r²SCAN gives Ni3As (I-4, #82) a real permittivity ε′ at 633 nm of -3.3 and an ε″(633 nm) of 20.